DFT results

crystal  symmetry  system  functional  remark  result
tetragonal As1 Pd2 Pt1  I4̄  (110) face  r2SCAN  on (110), next to Pd and Pt  dissociation barrier of adsorbed H₂ (r2SCAN) 0.06 eV; transition-state energy ETS for dissociative adsorption of H₂ (r²SCAN) -0.11 eV; r2SCAN final-state (FS) energy of H₂ split into neighbouring adsorbates -0.29 eV
rhombohedral Be5 Cu3 Pd1 Rh1  R3m  (112̄0) face  r2SCAN  on (11−20), next to Rh  dissociation barrier of adsorbed H₂ (r2SCAN) 0.01 eV; transition-state energy ETS for dissociative adsorption of H₂ (r²SCAN) -0.51 eV
tetragonal Cu2 Ni2 Zn3  I4/mmm  (107) face  r2SCAN  on (107), next to Ni  dissociation barrier of adsorbed H₂ (r2SCAN) 0.04 eV; transition-state energy ETS for dissociative adsorption of H₂ (r²SCAN) -0.32 eV; r2SCAN final-state (FS) energy of H₂ split into neighbouring adsorbates -1.23 eV
monoclinic Ir1 La4 O7  C2/m  (201̄) face  r2SCAN  on (20−1), next to La and O  dissociation barrier of adsorbed H₂ (r2SCAN) 0.39 eV; Ea(H₂(g) dissociative adsorption, r2SCAN) 0.3 eV; r2SCAN final-state (FS) energy of H₂ split into neighbouring adsorbates 0.27 eV; transition-state energy ETS for dissociative adsorption of H₂ (r²SCAN) 0.30 eV
hexagonal As1 Co2 Sb1  P6̄m2  (101̄1) face  r2SCAN  on the first side of (10−11), next to Co  dissociation barrier of adsorbed H₂ (r2SCAN) 0.32 eV; r2SCAN final-state (FS) energy of H₂ split into neighbouring adsorbates -0.40 eV